compound	space group	system	functional	remark	result
NiSi2	Fm-3m	free-standing 0.86 nm diameter [100] nanowire, 24 atoms per repeat, as Ni8Si16	PBEsol on rescaled r2SCAN geometries	run without spin, though it may be magnetic	density of states at the Fermi level 0.536 states/(eV atom)
single gas-phase pair of neutral Ar and Pd atoms	-	lowest potential curve found, separated-atom asymptote set to zero	scalar-relativistic ωB97M-V	not checked against measurements	interaction energy (2 Å apart) 1.092 eV; interaction energy (2.2 Å apart) 0.298 eV; interaction energy (2.4 Å apart) 0.023 eV
amorphous InGaZnO4	-	In atom (bonded to 5 O; 2.21 Å from the defect) at an O vacancy (charge +2; the missing O was bonded to 3 In; nearest metals In at 2.1 Å, In at 2.2 Å, In at 2.2 Å, Zn at 3.0 Å and In at 3.2 Å)	DFT-r2SCAN	such values missed their lab check, which had only other elements; a learned potential made the glass	quadrupole coupling C_Q of ¹¹⁵In -237 MHz; field-gradient asymmetry η 0.65
CH3C(CH2)OH(ads) on Ir(111)	-	-	r2SCAN+rVV10//rev-vdW-DF2	the same calculation in rev-vdW-DF2 missed its lab check	adsorption energy (negative if bound) -1.89 eV; formation energy (against CH4(g), H2O(g) and H2(g)) 1.83 eV
gas-phase dissociative ionization e⁻ + GaMe(OiPr) → GaMe⁺ + OiPr + 2 e⁻	-	-	ωB97M-V//ωB97X-D3(BJ)	not checked against measurements	thermochemical threshold energy at 0 K 10.09 eV
clean Cu(111) surface	-	reaction Hf(NEtMe)4 → C12H31HfN4* + H* (by C-H scission; Hf(NEtMe)4 = tetrakis(ethylmethylamido)hafnium) at a full inhibitor layer of butanethiol (bound by BuSH → C4H9S* + ½ H2; 6.1 per nm²), less one molecule per cell,, 1.48 nm² slab cell, gas phase at 10 Pa	transition-state theory on optB88-vdW//r2SCAN+rVV10	not checked against measurements; a surface atom is drawn up, over an unknown barrier; an unconfirmed saddle; assumes that the H is carried off; with estimated vibrations	log10 of the net rate per site in s⁻¹, ignoring competing reactions (150 °C) -18.7; log10 of the net rate per site in s⁻¹, ignoring competing reactions (250 °C) -15.9; log10 of the net rate per site in s⁻¹, ignoring competing reactions (350 °C) -14.0
clean m-ZrO2(-111)	-	etch step Cl2(g) → Cl (on 1 O and 1 Zr) + Cl (on 2 Zr) (Cl2 breaking its Cl-Cl bond), periodic surface cell, 1.33 nm² in area	r2SCAN+rVV10	-	zero-point correction to the adsorption energy before reaction 0.02 eV; zero-point correction to the reaction energy (from the separated reactants to the product) 0.03 eV
the reaction RuH(PF3)3* → RuH(PF3)2* + PF3* on Ru(0001)	-	-	harmonic transition-state theory on optB88-vdW//rev-vdW-DF2	the same calculation in rev-vdW-DF2 missed its lab check on barriers; an earlier saddle may be higher	log10 of the forward rate constant in s⁻¹ (200 °C) 8.0; log10 of the forward rate constant in s⁻¹ (300 °C) 8.8; log10 of the forward rate constant in s⁻¹ (400 °C) 9.3
OH-terminated α-cristobalite SiO2(101) (single silanols, 4.9 OH/nm²)	-	reaction O-[C3H9Si]* + MoO2Cl2 → O-MoOCl2(O[C3H9Si])* at a full inhibitor layer of (dimethylamino)trimethylsilane (bound by SiMe3(NMe2) + H* → SiC3H9* + C2H7N; 2.5 per nm²), less one molecule per cell,, 1.63 nm² slab cell, gas phase at 10 Pa	transition-state theory on rev-vdW-DF2//r2SCAN+rVV10	not checked against measurements; the product can fall back, so it assumes a further step that takes 1 s; with estimated vibrations	log10 of the net rate per site in s⁻¹, ignoring competing reactions (250 °C) -16.7; log10 of the net rate per site in s⁻¹, ignoring competing reactions (400 °C) -13.2; log10 of the net rate per site in s⁻¹, ignoring competing reactions (550 °C) -11.8
anosovite-type tantalum(V) nitride	-	Al_Ta, 8f position, CN = 6 (N), average neighbour distance 2.09 Å	DFT-HSE06	-	distance from the Al atom to its nearest neighbour, N (charge +2) 1.89 Å; displacement of the Al atom from the lattice site (charge +2) 0.61 Å; distance from the Al atom to its nearest neighbour, N (charge -2) 1.93 Å; displacement of the Al atom from the lattice site (charge -2) 0.02 Å
Si(100)-(2×1), with one NH2 and one H on each dimer, and every NH2 on the same side of the row	-	band of the antisymmetric Hf-Cl stretch of Cl bonded to Hf (mixed with the motion of the slab's own bonds; one mode per cell) at the reacting site after the step N-H* + HfCl4 → N-HfCl3* + HCl, 1.2 nm² cell	DFT-PBEsol	not checked against measurements; the product may have lower forms; less sure, as it couples to atoms that were held; rough, from few k-points	infrared intensity (per cell, summed over both in-plane directions) 150 km/mol
bare Mo(110)	-	MoCl5 adsorbed on a full inhibitor layer of butylphosphonic acid (bound by BuPO3H2 → PC4H10O3* + ½ H2; 5.9 per nm²), 1.54 nm² cell	rev-vdW-DF2//r2SCAN+rVV10	not checked against measurements; the adsorbed precursor is ionized, so this holds only at about one per cell	molecular adsorption energy (negative if bound) -1.32 eV